## AlAg (Pmma)
rSCAN results
N(E) within ~0.2 eV of E_F: 0.166 states/eV per atom